Simulation summary

crystal	system	functional	remark	result
CH3CH2I/Pt(111)	-	rev-vdW-DF2	-	adsorption zero-point energy difference, adsorbed minus free state -0.01 eV; net QTAIM charge on the adsorbate 0.42 e; adsorption-induced work function change at a coverage of one adsorbate per 1.29 nm² -1.08 eV; highest harmonic vibrational frequency of the adsorbate 3041 cm^-1
SiH3OC(CF3)(CHC(CF3)(O)) adsorbate on Rh(211)	-	rev-vdW-DF2	some starts fell apart, so it may be short-lived	adsorption zero-point energy difference, adsorbed minus free state -0.04 eV; net QTAIM charge on the adsorbate -0.63 e; adsorption-induced work function change at a coverage of one adsorbate per 1.78 nm² 0.14 eV; highest harmonic vibrational frequency of the adsorbate 3066 cm^-1
MeCpH adsorbed on Ru(0001)	MeCpH: 1-methylcyclopentadiene	rev-vdW-DF2	-	adsorption zero-point energy difference, adsorbed minus free state -0.02 eV; net QTAIM charge on the adsorbate -0.32 e; adsorption-induced work function change at a coverage of one adsorbate per 1.02 nm² -1.05 eV; highest harmonic vibrational frequency of the adsorbate 3077 cm^-1
Mo(PhEt)2 adsorbed on Mo(110)	PhEt: ethylbenzene	rev-vdW-DF2	-	adsorption zero-point energy difference, adsorbed minus free state -0.15 eV; net QTAIM charge on the adsorbate -0.63 e; adsorption-induced work function change at a coverage of one adsorbate per 1.75 nm² -1.07 eV; highest harmonic vibrational frequency of the adsorbate 3103 cm^-1
Rh(acac)3 adsorbed on Si-terminated MnP-type RhSi(011) (axes b < a < c)	acac: acetylacetonate	rev-vdW-DF2	-	adsorption zero-point energy difference, adsorbed minus free state -0.04 eV; net QTAIM charge on the adsorbate -0.93 e; adsorption-induced work function change at a coverage of one adsorbate per 1.58 nm² -1.61 eV; highest harmonic vibrational frequency of the adsorbate 3115 cm^-1
Al(CH3CH(CH2)CH3)2(acac) adsorbate on the (Al,Ir)-terminated IrAl(110) slab	acac: acetylacetonate	rev-vdW-DF2	-	adsorption zero-point energy difference, adsorbed minus free state -0.05 eV; net QTAIM charge on the adsorbate -1.13 e; adsorption-induced work function change at a coverage of one adsorbate per 1.79 nm² -0.56 eV; highest harmonic vibrational frequency of the adsorbate 3029 cm^-1
HCN adsorbed on the Al-terminated (110) surface of γ-TiAl	-	rev-vdW-DF2	-	adsorption zero-point energy difference, adsorbed minus free state 0.06 eV; net QTAIM charge on the adsorbate -2.35 e; adsorption-induced work function change at a coverage of one adsorbate per 1.37 nm² -0.14 eV; highest harmonic vibrational frequency of the adsorbate 2950 cm^-1
CH3F adsorbed on the (100) facet of RuAl with Al as the terminating layer	-	rev-vdW-DF2	-	adsorption zero-point energy difference, adsorbed minus free state 0.03 eV; net QTAIM charge on the adsorbate -0.11 e; adsorption-induced work function change at a coverage of one adsorbate per 1.07 nm² -0.64 eV; highest harmonic vibrational frequency of the adsorbate 3074 cm^-1